DFT results

tetragonal Tb2O(SeO3)2 (space group P42/ncm) by r²SCAN => shear modulus 51.7 GPa, Young's modulus 135 GPa, Poisson ratio 0.30, density 6.66 g/cm³, hydrostatic bulk modulus 115 GPa, universal anisotropy index 0.36
monoclinic Hf2Ta4C3P3 (space group C2/c) by r²SCAN => shear modulus 156 GPa, Young's modulus 383 GPa, Poisson ratio 0.23, density 12 g/cm³, hydrostatic bulk modulus 231 GPa, universal anisotropy index 0.28
AgNiSnS4 (space group Imma) by r²SCAN => shear modulus 21.6 GPa, Young's modulus 59.4 GPa, Poisson ratio 0.38, density 4.96 g/cm³, hydrostatic bulk modulus 78.8 GPa, universal anisotropy index 3.4
triclinic C12H10F3N3O (space group P-1) by r²SCAN+rVV10 => shear modulus 5.2 GPa, Young's modulus 13.6 GPa, Poisson ratio 0.31, density 1.58 g/cm³, hydrostatic bulk modulus 11.8 GPa, universal anisotropy index 1.1